First-principles data

compound & space group & system & theory & result & lab value \\
\hline
Ag$_2$HgSiTeSe$_3$ & Pmn2$_1$ & - & r2SCAN & highest phonon frequency at q = 0 for the cell used in the calculation 416.4 cm^-1; mixing energy relative to Ag$_2$HgSiTe$_4$ and Ag$_2$HgSiSe$_4$ in the Pmn21 structure 13.66 meV atom⁻¹ & - \\
BaPdGe$_3$ & Fmm2 & - & PET-OMat-S (machine-learned potential) & highest phonon frequency at q = 0 for the cell used in the calculation 200.8 cm^-1 & - \\
MgS & F$\bar{4}$3m & - & r2SCAN & highest phonon frequency at q = 0 for the cell used in the calculation 349.8 cm^-1 & - \\
Fr2RbBiH5F & I4mm & - & HSE06 & highest phonon frequency at q = 0 for the cell used in the calculation 1421 cm^-1 & - \\
MnO & Cmc21 & -1% biaxial strain in the (001) plane & HSE06 & highest phonon frequency at q = 0 for the cell used in the calculation 511.3 cm^-1; maximum atom-resolved spin moment 4.205 μB; E$_{strained}$ − E$_{unstrained}$ 1.207 meV atom⁻¹; mean in-plane stress (negative in compression) -1.461 GPa & unstrained MnO (Fm-3m): ordered moment 4.79 μB (for Mn) \\
Ac$_2$Se$_2$Te & P$\bar{3}$m1 & - & PBEsol & highest phonon frequency at q = 0 for the cell used in the calculation 166.3 cm^-1 & - \\
CrNiAuPd & Pmmm & - & SevenNet-0 (machine-learned potential) & highest phonon frequency at q = 0 for the cell used in the calculation 209.8 cm^-1 & - \\
Cu$_2$MgSiSeSTe$_2$ & Cm & - & HSE06 & highest phonon frequency at q = 0 for the cell used in the calculation 450.1 cm^-1; mixing energy relative to Cu$_2$MgSiSe$_2$Te$_2$ and Cu$_2$MgSiS$_2$Te$_2$ in the Fmm2 structure -0.810 meV atom⁻¹ & - \\
Ca$_2$PbSnO$_6$ & P2$_1$/c & - & PBEsol & highest phonon frequency at q = 0 for the cell used in the calculation 637.2 cm^-1 & - \\
Mn$_6$Bi$_3$SeS$_2$ & C2/m & - & SevenNet-l3i5 (machine-learned potential) & highest phonon frequency at q = 0 for the cell used in the calculation 306.4 cm^-1; mixing energy relative to Mn$_2$BiS and Mn$_2$BiSe in the R$\bar{3}$m structure 6.063 meV atom⁻¹ & - \\
MnNiAl$_2$ & Cmmm & - & MACE-MPA-0 (machine-learned potential) & highest phonon frequency at q = 0 for the cell used in the calculation 323.6 cm^-1 & - \\
BeTe & P4$_2$/mnm & - & r²SCAN+D3(BJ) & highest phonon frequency at q = 0 for the cell used in the calculation 513.9 cm^-1 & - \\
MoWSe6 & C2/m & - & r2SCAN & highest phonon frequency at q = 0 for the cell used in the calculation 269.2 cm^-1; mixing energy relative to WSe$_3$ and MoSe$_3$ in the Im$\bar{3}$ structure 0.996 meV atom⁻¹ & - \\
Ca$_4$Mg$_4$Sn$_3$Ge & I4mm & - & r2SCAN & highest phonon frequency at q = 0 for the cell used in the calculation 280.1 cm^-1; mixing energy relative to CaMgSn and CaMgGe in the P4/nmm structure 10.02 meV atom⁻¹ & - \\
Ta$_5$Pt & Cmmm & - & EAM (force field) & highest phonon frequency at q = 0 for the cell used in the calculation 164.5 cm^-1 & - \\
NaAcSbH & P$\bar{6}$m2 & - & r2SCAN & highest phonon frequency at q = 0 for the cell used in the calculation 851.3 cm^-1 & - \\
Al$_2$S$_3$ & Cm & - & HSE06+D3(BJ) & highest phonon frequency at q = 0 for the cell used in the calculation 561.4 cm^-1 & - \\
Al$_2$SbAs & P$\bar{4}$m2 & - & PBEsol & highest phonon frequency at q = 0 for the cell used in the calculation 365.8 cm^-1; mixing energy relative to AlAs and AlSb in the F$\bar{4}$3m structure 32.76 meV atom⁻¹ & - \\
Bi$_8$Te$_3$S$_9$ & Pm & - & PET-OMAD-S+D3(BJ) (machine-learned potential) & highest phonon frequency at q = 0 for the cell used in the calculation 272.6 cm^-1 & - \\
CsRb$_2$InCl$_4$ & P2/m & - & r2SCAN & highest phonon frequency at q = 0 for the cell used in the calculation 150.3 cm^-1 & - \\
LiSrCuCl5F & P1 & - & PBEsol & highest phonon frequency at q = 0 for the cell used in the calculation 404.6 cm^-1; maximum atom-resolved spin moment 0.770 μB; mixing energy relative to LiSrCuF$_6$ and LiSrCuCl$_6$ in the P312 structure -10.78 meV atom⁻¹ & - \\
Ru$_3$As$_2$P$_{10}$ & P1 & - & HSE06 & highest phonon frequency at q = 0 for the cell used in the calculation 531.1 cm^-1; mixing energy relative to RuP$_4$ and RuAs$_4$ in the P$\bar{1}$ structure 19.33 meV atom⁻¹ & - \\
CsCd$_2$GaSe$_4$ & I$\bar{4}$2m & - & r2SCAN & highest phonon frequency at q = 0 for the cell used in the calculation 247.5 cm^-1 & - \\
Zn$_2$SnSiAs$_4$ & I$\bar{4}$ & - & PBEsol & highest phonon frequency at q = 0 for the cell used in the calculation 371.3 cm^-1 & - \\